{"compound": "Mn-Fe-Ni compound MnFe₂Ni", "space_group": "P6̄m2, #187", "system": "neutral Mn vacancy, 36-atom cell, μi = μi(pure element)", "method": "DFT-r2SCAN", "formation energy [eV]": 1.3}
{"compound": "barium indium oxide (Ba₄In₂O)", "space_group": "I4₁/amd, #141", "method": "DFT-HSE06", "theoretical band gap [eV]": 0.0}
{"compound": "Mn-Pd-Cu compound MnPd₄Cu₄", "system": "(110) film, around 11 Å in thickness, indices relative to the ordered structure's axes, outermost Cu exchanged for Au", "method": "DFT-PBEsol", "density of states within about 0.2 eV of the Fermi level [states/eV per atom]": 0.447, "spin polarisation near the Fermi level [%]": 4.56, "largest spin moment on one atom [μB]": 3.746}
{"compound": "cesium rubidium cadmium phosphide (CsRbCd₂P₂)", "space_group": "P3̄m1, #164", "method": "DFT-HSE06", "theoretical widest gap near the Fermi level [eV]": 0.953, "theoretical gap between filled and empty levels [eV]": 0.953}
{"compound": "Mn-Co-Ni compound Mn₂CoNi", "space_group": "I4̄m2, #119", "system": "(100) slab, film 7.0 angstroms in thickness", "method": "DFT-HSE06", "magnetic moment [μB/atom]": 2.7}
{"compound": "Fe-Co-Pd compound Fe₅Co₃Pd₂", "space_group": "C2/m, #12", "method": "PBEsol+DMFT", "theoretical band gap [eV]": 0.0}
{"compound": "calcium manganese iridium germanide (CaMnIrGe₂)", "space_group": "I4̄m2, #119", "method": "HISS", "density of states within about 0.2 eV of the Fermi level [states/eV per atom]": 0.315, "spin polarisation near the Fermi level [%]": 18.60, "largest spin moment on one atom [μB]": 4.082}
{"compound": "palladium telluride (Pd₅Te)", "space_group": "Cmmm, #65", "method": "DFT-PBEsol", "elastic Debye temperature [K]": 250.1}